Computed values

According to transition-state theory on optB88-vdW//r2SCAN+rVV10 (no better than guessing on published processes), the initial uptake of bis(cyclopentadienyl)ruthenium after the inhibitor butylphosphonic acid (100 Pa; a layer with a one-molecule gap in each cell wherever it stays, which leaves SiOCH with none) on adsorbate-free Cu(111) against model SiOCH (methylated a-SiO<sub>2</sub>, 2.8 Si-bound CH<sub>3</sub> and 1.4 OH per square nanometre) (partial pressure of the precursor: 10 Pa) (remark: r2SCAN+rVV10 missed its lab check on sticking probabilities; first steps on ideal surfaces, not a film's selectivity; one patch of a glass that a learned potential made; the limits are for a further step that takes 1 s or no time; the slab may have a lower form; this approach missed its lab check on selectivity; uptake on Cu(111) is rough; uptake on SiOCH may be too low) has a lower bound on log10(r<sub>uptake</sub> on Cu(111) / r<sub>uptake</sub> on SiOCH) at 150 °C of -17.9 and an upper limit of log10(R_Cu(111)/R_SiOCH) for uptake at 150 °C of -16.4.